Fe3Ni12Ge (#123) by DFT (r2SCAN) => worst-axis resistivity scaling figure of merit ρ_0 × λ 16.3 ×10⁻¹⁶ Ω m², spin polarization P of the electric current 68 %
Nb2MoTe6 (C2/m) by r²SCAN+rVV10 => worst-axis resistivity scaling figure of merit ρ_0 × λ 137 ×10⁻¹⁶ Ω m²
Rh2Ge (Pnma) by DFT (r2SCAN) => worst-axis resistivity scaling figure of merit ρ_0 × λ 16.2 ×10⁻¹⁶ Ω m²
Pd3Au4Zn2 (#12) by DFT (r2SCAN) => worst-axis resistivity scaling figure of merit ρ_0 × λ 17.9 ×10⁻¹⁶ Ω m²